Computed values

compound  space group  case  theory  remark  E_f [eV per atom]
In4AlP2Sb3  Imm2, no. 44  -  r2SCAN  -  -0.3
BaBe2NiB2O6F2  P-3, no. 147  -  r2SCAN  -  -2.9
Co2Cu3Fe3  Pm, no. 6  -  r2SCAN  -  0.1
Pd9AuSn2  P-3m1, no. 164  -  MACE-MPA-0 (machine-learned potential)  -  -0.3
Mg2ScNi9  R-3m, no. 166  -  GAM  doubtful: it includes the strain energy of another functional's geometry  -0.1
Si4Ge7C5  Pm, no. 6  -  vdW-DF-C09  doubtful: it includes the strain energy of another functional's geometry  0.6
PdNi2Si4  R-3m  -  r2SCAN  -  -0.4
SiSb4Se7  P-3m1  -  LDA  doubtful: it includes the strain energy of another functional's geometry  -0.2
Hf4AlC2Te  P-6m2, no. 187  -  PBEsol  -  -0.8
Sc2HfO  P6_3/mmc, no. 194  -  r2SCAN  -  -1.6
ZnIn2Se4  P-42m, no. 111  -  PBEsol+D3(BJ)  -  -0.5
Nb4Pd3PtSi8  I-42m, no. 121  -  PBEsol  -  -0.6
Co6GaAl5  Cmmm, no. 65  -  r2SCAN  -  -0.5
HgMg3Se2Te2  R3m  -  LDA  doubtful: it includes the strain energy of another functional's geometry  -0.8
Y2Pt3PdCd2  P3m1, no. 156  -  r2SCAN  -  -0.9
CaVIrGe2  I-4m2, no. 119  -  HSE06  doubtful: it includes the strain energy of another functional's geometry  -0.6
Pb3Si3C8  R3m, no. 160  -  PBEsol  -  1.1
Sr2Zn3GaSn4  P-4m2  -  PET-MAD-S 1.6 (machine-learned potential)  -  -0.4
Sc4SnTe4  C2/m, no. 12  -  r2SCAN  -  -1.3
CaCoNiGe2  I-4m2, no. 119  -  LDA  doubtful  -0.6
Ni2Mo2Si3Ge  P4mm, no. 99  -  r2SCAN  -  -0.1
Hg3S2Te  Cc, no. 9  P1 order  r2SCAN  doubtful  -0.2
PbTaNO2  Imma, no. 74  -  HSE06  -  -1.6
Ag2CdGeSSe3  P1, no. 1  -  HSE06  -  -0.4